compound  system  theory  remark  passivation reaction energy (negative if exothermic) exchanging atoms with trigonal Se and grey As (Fermi level at mid-gap of In0.5Ga0.5As) [eV]
an As dangling bond (backed by one Al, one Ga and one In) with Se in place of the As near the interface of Al2O3 on As-terminated In0.5Ga0.5As(001)  1.1 Å into the In0.5Ga0.5As from interface 1, the upper As-terminated (001) face of In0.5Ga0.5As against Al2O3  r2SCAN  one site in one model; not checked against measurements  -1.08